Calculations on a neutral S-site vacancy (site 4 of 5) in trigonal Mo4S5Se3 (P3m1) (36-atom supercell, referenced to the pure elements) with LDA (remark: doubtful: it includes the strain energy of another functional's geometry) yield an E_f of 3.72 eV.
With PBE, we obtain for a neutral Si-site vacancy (site 2 of 3) in trigonal HfSiC2 (P3m1) (36-atom supercell, referenced to the pure elements) (remark: doubtful: it includes the strain energy of another functional's geometry) an E_f of 6.26 eV.